## α-PbO$_{2}$-structured TiO$_{2}$ with 4 Hf replacing Ti for every 8 formula units, one quasi-random realization, no residual stress
r2SCAN+rVV10 results
remark: this method missed its lab check; these methods wrongly put other TiO2 phases below rutile; the α-PbO2-type cell's phonons weren't tested
relative phase energy E − E(rutile): -66.9 meV per formula unit

## anatase TiO$_{2}$ co-doped with 1 Ta on Ti and 1 N on O sites per 8 formula units, fully optimized lattice, most stable atomic arrangement found
LDA results
remark: the same calculation in r2SCAN+rVV10 missed its lab check; these methods wrongly put other TiO2 phases below rutile
relative phase energy E − E(rutile): -43.5 meV per formula unit

## brookite TiO2 with 4 Al for Ti and 2 O vacancies in 16 formula units, fully optimized lattice, most stable atomic arrangement found
HSE06 on r2SCAN+rVV10 geometries results
remark: the same calculation in r2SCAN+rVV10 missed its lab check; these methods wrongly put other TiO2 phases below rutile; the brookite cell's phonons weren't tested
relative phase energy E − E(rutile): -32.0 meV per formula unit

## anatase TiO2 with 1 Te for Ti in 8 formula units, stress-free
HSE06 on r2SCAN+rVV10 geometries results
remark: the same calculation in r2SCAN+rVV10 missed its lab check; these methods wrongly put other TiO2 phases below rutile
relative phase energy E − E(rutile): -55.7 meV per formula unit

## anatase TiO$_{2}$ co-doped with 1 La on Ti and 1 F on O sites per 8 formula units, fully optimized lattice, most stable atomic arrangement found
r2SCAN+rVV10 results
remark: this method missed its lab check; the rutile cell is partly reconstructed; these methods wrongly put other TiO2 phases below rutile
relative phase energy E − E(rutile): -46.0 meV per formula unit

## α-PbO$_{2}$-type TiO$_{2}$ supercell of 8 formula units with 1 Ti replaced by Gd and another 1 by Ta, fully optimized lattice, most stable atomic arrangement found
PBEsol results
remark: the same calculation in r2SCAN+rVV10 missed its lab check; the α-PbO2-type cell is partly reconstructed; these methods wrongly put other TiO2 phases below rutile; the α-PbO2-type cell's phonons weren't tested
relative phase energy E − E(rutile): -103.8 meV per formula unit

## 8-formula-unit anatase TiO$_{2}$ cell containing 2 Al_Ti and 1 oxygen vacancy (V_O), one quasi-random realization, no residual stress
LDA results
remark: the same calculation in r2SCAN+rVV10 missed its lab check; the anatase cell is partly reconstructed; these methods wrongly put other TiO2 phases below rutile
relative phase energy E − E(rutile): -66.5 meV per formula unit

## anatase TiO2 with 1 In for Ti and 1 Sb for Ti in 8 formula units, lowest arrangement found, stress-free
HSE06 on r2SCAN+rVV10 geometries results
remark: the same calculation in r2SCAN+rVV10 missed its lab check; these methods wrongly put other TiO2 phases below rutile
relative phase energy E − E(rutile): -15.9 meV per formula unit

## α-PbO2-type TiO2 with 3 Te for Ti in 8 formula units, one quasi-random cell, stress-free
r2SCAN+rVV10 results
remark: this method missed its lab check; the α-PbO2-type cell is partly reconstructed; these methods wrongly put other TiO2 phases below rutile; the α-PbO2-type cell's phonons weren't tested
relative phase energy E − E(rutile): -64.1 meV per formula unit

## TiO$_{2}$ (anatase, 8 f.u.) with Ga on 1 of the Ti sites and 1 H in interstitial positions, fully optimized lattice, most stable atomic arrangement found
r2SCAN+rVV10 results
remark: this method missed its lab check; these methods wrongly put other TiO2 phases below rutile
relative phase energy E − E(rutile): 36.1 meV per formula unit

## brookite TiO2 with 4 Al for Ti and 4 Sb for Ti in 8 formula units, fully optimized lattice, most stable atomic arrangement found
PBEsol results
remark: the same calculation in r2SCAN+rVV10 missed its lab check; these methods wrongly put other TiO2 phases below rutile; the brookite cell's phonons weren't tested
relative phase energy E − E(rutile): 119.4 meV per formula unit

## anatase TiO2 with 2 Bi for Ti and 1 O vacancy in 8 formula units, lowest arrangement found, stress-free
HSE06 on r2SCAN+rVV10 geometries results
remark: the same calculation in r2SCAN+rVV10 missed its lab check; the anatase cell is probably only metastable; these methods wrongly put other TiO2 phases below rutile
relative phase energy E − E(rutile): -159.0 meV per formula unit

## TiO$_{2}$ (anatase, 8 f.u.) with 2 of the Ti sites occupied by Zn and 2 of the O sites vacant, fully optimized lattice, most stable atomic arrangement found
HSE06 on r2SCAN+rVV10 geometries results
remark: the same calculation in r2SCAN+rVV10 missed its lab check; the rutile cell is probably only metastable; the anatase cell is probably only metastable; the anatase cell is partly reconstructed; these methods wrongly put other TiO2 phases below rutile
relative phase energy E − E(rutile): -192.4 meV per formula unit

## α-PbO$_{2}$-type TiO$_{2}$ supercell of 8 formula units with 1 Ti replaced by Be and another 1 by W, fully optimized lattice, most stable atomic arrangement found
r2SCAN+rVV10 results
remark: this method missed its lab check; the rutile cell is partly reconstructed; the α-PbO2-type cell is partly reconstructed; these methods wrongly put other TiO2 phases below rutile; the α-PbO2-type cell's phonons weren't tested
relative phase energy E − E(rutile): -23.9 meV per formula unit

## α-PbO2-type TiO2 with 2 Y for Ti and 2 F for O in 8 formula units, lowest arrangement found, stress-free
PBEsol results
remark: the same calculation in r2SCAN+rVV10 missed its lab check; the rutile cell is partly reconstructed; the α-PbO2-type cell is partly reconstructed; these methods wrongly put other TiO2 phases below rutile; the α-PbO2-type cell's phonons weren't tested
relative phase energy E − E(rutile): -167.4 meV per formula unit

## TiO$_{2}$ (anatase, 8 f.u.) with 2 of the Ti sites occupied by Sr and 2 of the O sites vacant, fully optimized lattice, most stable atomic arrangement found
LDA results
remark: the same calculation in r2SCAN+rVV10 missed its lab check; the rutile cell is probably only metastable; the rutile cell is partly reconstructed; functionals give different forms of the rutile cell; the anatase cell is probably only metastable; the anatase cell is partly reconstructed; these methods wrongly put other TiO2 phases below rutile
relative phase energy E − E(rutile): -67.3 meV per formula unit